Calculated properties

formula & method & remark & 0 K thermochemical threshold energy [eV] \\
\hline
the gas-phase dissociative ionization e⁻ + NbCl4(OiPr) → NbCl3(OiPr)⁺ + Cl + 2 e⁻ & PBE0-D3(BJ)//ωB97X-D3(BJ) & not checked against measurements & 10.02 \\